{"formula": "ZnMnF4", "sg": "P2_1/c, no. 14", "case": "(010) face, 4.8 Å film", "xc": "DFT-r2SCAN", "remark": "not the ground state", "ionization potential [eV]": 6.4}